Cd3 O2 S1 in Cc, point defect V_S
functional: DD-RSH-CAM
remark: further charges may be stable
charge-state transition level (2+/+) referenced to the VBM: 1.53 eV
charge-state transition level (2+/+) under the CBM: 0.05 eV
charge-state transition level (+/0) referenced to the VBM: 1.56 eV
charge-state transition level (+/0) under the CBM: 0.01 eV